Calculated properties

According to r²SCAN+rVV10, (benzene)(1,3-cyclohexadiene)ruthenium adsorbed on a full inhibitor layer of bis(dimethylamino)dimethylsilane (bound by SiMe2(NMe2)2 + H* → SiC4H12N* + C2H7N; 2.1 per nm²) on amorphous SiO2 with 4.1 OH per nm² (1.45 nm² cell) (remark: one patch of a glass that a learned potential made; the slab has a lower form) has a shortest distance from the molecule's H to the surface's Si of 2.93 Å, a height of the precursor's Ru above the undisturbed layer's top heavy atom of 1.2 Å and a net Bader charge of the adsorbed molecule of 0.00 e.